formula	symmetry	system	theory	remark	result
adsorbate-free W(110)	-	surface W atom (bonded to 10 W; level with the surface's top heavy atom; one of 16 alike)	PBEsol ΔSCF on r²SCAN+rVV10 geometries	its lab check passed, but had no case like this	W 4f7/2 core-electron binding energy (CEBE) from E$_F$ on a scale anchored to one measured line 31.18 eV; W 4f7/2 core-level shift with respect to the substrate line -0.21 eV
an isolated pair of neutral K and Pd atoms	-	lowest electronic state found, spin-unrestricted	scalar-relativistic r²SCAN	-	mean-square total spin ⟨S²⟩ at a distance of 2 Å 0.75; mean-square total spin ⟨S²⟩ at a distance of 2.2 Å 0.76
amorphous multicomponent oxide with In, Ga and Zn cations in a mole ratio of 2:1:1	-	O atom (bonded to 1 In, 1 Ga and 2 Zn at 1.88 to 2.48 Å), sample 1, generated by quenching, no defect introduced	r2SCAN	such values missed their lab check; a learned potential made the glass	C_Q (e²qQ/h) of ¹⁷O 4.40 MHz; EFG asymmetry parameter η 0.61
N on O's site in amorphous In-Ga oxide (In:Ga = 1:2)	-	mean over sites	r2SCAN	a learned potential made the glass; not checked against measurements, and a related check on crystals missed; a single hole may be bound too weakly	E$_{CBM}$ - E(1+/0) 0.89 eV; E$_{CBM}$ - E(0/1-) 0.84 eV; E(1+/0) - E$_{VBM}$ 0.96 eV; E(0/1-) - E$_{VBM}$ 1.00 eV
amorphous In-Ga mixed oxide with a molar In-to-Ga ratio of 1:1	-	In atom (neighbours O at 2.07, 2.10, 2.10, 2.29, 2.32 and 2.55 Å; nearest metal Ga at 3.18 Å; 4.02 Å from the defect) at an O vacancy (charge +1; the missing O was bonded to 3 Ga; nearest metals Ga at 1.8 Å, Ga at 2.0 Å, Ga at 2.5 Å, In at 3.4 Å and Ga at 3.9 Å)	LAK on r²SCAN geometries	not checked against measurements; a learned potential made the glass; it may ionize in a larger cell; the isotropic part lacks core polarization; this form is never the stable one in HSE06	isotropic ¹¹⁵In HFCC 140 MHz; ¹¹⁵In A-tensor principal value (smallest by absolute value) 135 MHz; A$_{mid}$(¹¹⁵In) (hyperfine principal value of intermediate magnitude) 135 MHz; A$_{max}$(¹¹⁵In) (hyperfine principal value of largest magnitude) 150 MHz
aluminium oxide	-	primary O recoil, structure: corundum, PKA coordination: 4 Al, cell: 190 atoms, temperature: 0 K, recoil angle to [10$\bar{1}$0]: ~3°, angle from head-on to a bonded neighbor: 39°, impact parameter: 0.2 Å (O atom 2.9 Å ahead), recoil energy: 56.3 eV, one trajectory	r2SCAN	not checked against measurements	excess potential energy ΔE$_{pot}$ over the pristine lattice at the trajectory's highest-energy snapshot 40.20 eV
H-MoSTe on WSe$_2$ (bilayer, AbA CaC, Te-Mo-S bottom to top)	-	anion positions in capital letters, lowest plane first, strained to remove the lattice mismatch	r²SCAN+rVV10	not checked against measurements	E$_{VBM}$(Γ) − E$_{vac}$ (top side) -6.124 eV; projected weight of the highest-energy valence band state on layer 1 from the bottom 2 %; projected weight of the highest-energy valence band state on layer 2 from the bottom 98 %; E$_{CBM}$ at K w.r.t. the vacuum above the top surface -5.193 eV; projected weight of the lowest-energy conduction band state on layer 1 from the bottom 100 %; projected weight of the lowest-energy conduction band state on layer 2 from the bottom 0.00 %
bare Cu(111)	-	surface Cu atom (bonded to 9 Cu, and to N of the adsorbate; 0.2 Å above the adsorbate-free surface's top heavy atom) beside intact adsorbed imidazole, coverage 1.14 per nm²	PBEsol ΔSCF on r²SCAN+rVV10 geometries	its lab check passed, but had no case like this	Cu 2p3/2 core-electron binding energy (CEBE) from E$_F$ on a scale anchored to one measured line 932.59 eV; Cu 2p3/2 core-level shift with respect to the substrate line -0.22 eV
adsorbate-free Ir(111)	-	surface Ir atom (bonded to 9 Ir, and to C of the adsorbate; 0.1 Å above the adsorbate-free surface's top heavy atom) beside intact adsorbed (1,3-cyclohexadiene)(methylcyclopentadienyl)iridium, surface coverage 0.98 nm⁻²	PBEsol ΔSCF on r²SCAN+rVV10 geometries	its lab check passed, but had no case like this; partly dissociated, with a bond stretched by over 18%	Ir 4f7/2 core-electron binding energy (CEBE) from E$_F$ on a scale anchored to one measured line 60.54 eV; Ir 4f7/2 core-level shift with respect to the substrate line -0.27 eV
SiO$_2$ on Si$_{0.75}$Ge$_{0.25}$(110) biaxially strained to the Si lattice constant	-	O vacancy (charge 0; 0.9 Å into the amorphous SiO2 from the interface; nearest its centre are Si at 1.4 Å, Si at 1.4 Å and O at 2.4 Å) in a stack	PBEsol on HSE06 geometries	atoms' shifts narrowly missed their lab check; one small model of the interface	initial-state Si 2p XPS shift produced by the defect at a single atomic site 4.0 Å from its center 0.06 eV; initial-state Si 2p core-level shift (CLS) in binding energy due to the defect for a single atom at 4.1 Å from its centre (lower in value of 2 inequivalent sites there) -0.02 eV; initial-state Si 2p BE shift due to the defect for the atom with the higher of 2 distinct values 4.1 Å from its center 0.09 eV
gas-phase dissociation SnH(OMe)2⁻ → SnH(OMe) + OCH3⁻	-	-	ωB97M-V//ωB97X-D3(BJ)	not checked against measurements	E$_{diss}$ at 0 K 2.83 eV
Ti$_2$CN	I4$_1$/amd, #141	vacancy-mediated migration of aluminum, ordered alloy, substitutional on the Ti site, paired with a Ti vacancy	RPBE on r²SCAN geometries	not checked against measurements	binding energy of the solute–vacancy pair (positive values mean binding) 0.03 eV